DFT results

Formula  Symmetry  System  Method  Remark  Result
alpha-quartz silicon(IV) oxide  P3_221  Zr_Si–Cu_i complex, charge +2, spin 1/2, about C1 symmetry, nucleus: Cu with 4 O at 1.88 to 2.28 Å, part of the defect and with the most spin  HSE06  -  net unpaired spin inside the atomic Voronoi polyhedron 0.776 electrons; site-projected net spin of s character (PAW sphere) 0.019 electrons; p contribution to the site's PAW-sphere spin magnetisation 0.001 electrons; d contribution to the site's PAW-sphere spin magnetisation 0.758 electrons
fluorine-modified monoclinic HfO2(-111) (formerly bare, O substituted by 2 F, 0.8 per nm²)  -  recoil ejection of HfF2 from the surface, whole HfF2 group kicked away from the surface along its normal, ligands shared with neighbours included, 5 Hf-O and 3 F-Hf surface bonds, Hf 1.23 Å below the topmost atom, 1.31 nm² slab cell at 0 K  HSE06 on r2SCAN geometries  not checked against measurements  energy cost of removing a neutral HfF2 group with both fragment and surface held rigid 21.72 eV